{"formula": "initially bare Ni(111), after adsorbing 14.4 S per nm²", "case": "0.62 nm² cell", "xc": "r²SCAN+rVV10", "remark": "a rebuilt layer, which a real surface needn't reach; from a provisional projection; its electronic state is in doubt", "ICOHP averaged over the remaining back bonds to Ni after the modification step, for a lifted surface Ni bonded to 3 of the added S atoms [eV]": -0.66}